First-principles data

r2SCAN+rVV10 predicts that a loss peak (mostly the symmetric C-H stretch of CH3 bonded to N) in the infrared difference spectrum (after less before, reacting groups only, field normal to the surface, 20 cm-1 line width) of the step O-H* + O-SiMe2(NMe2)* → (O)2SiMe2* + HNMe2 (earlier: SiMe2(NMe2)2 binds at O-H and loses NMe2 as HNMe2) on SiO$_2$ (amorphous, surface OH: 4.1 nm⁻²) (slab model with a cell area of 1.5 nm²) (remark: not checked against measurements; one small patch, and a learned potential made the glass; the product may have lower forms) has a loss of infrared intensity per cell, expressed as that of a single line of equal height of 83 km/mol.